We ran PBE on Cu2TiW (No. 99) and found that its density of states within about 0.4 eV of the Fermi level is 0.925 states/eV per atom and its energy of mixing from TiCu and WCu in the P4/nmm structure is 61.63 meV/atom.